CoZrAs in F-43m, no. 216, +2.4% biaxial strain in the (001) plane by PET-OMat-S (machine-learned potential) => strain energy per atom 16.05 meV/atom, average in-plane stress (σ_xx + σ_yy)/2 (tensile > 0) 6.303 GPa